{"compound": "adsorbate-free Cu(111)", "system": "surface Cu atom (bonded to 9 Cu, and to C of the adsorbate; 0.2 Å above the adsorbate-free surface's top heavy atom) beside the adsorbed product of the step Cu(acac)2 → Cu(acac)* + acac*, adsorption density 1.14 nm⁻²", "method": "RPBE ΔSCF on r2SCAN+rVV10 geometries", "remark": "its lab check passed, but had no case like this; the product may have lower forms", "binding energy of the Cu 2p3/2 photoemission line (zero at the Fermi level, calibrated using one measured line) [eV]": 932.60, "copper 2p3/2 core-electron binding energy shift (ΔCEBE) from the same level in the substrate [eV]": -0.21}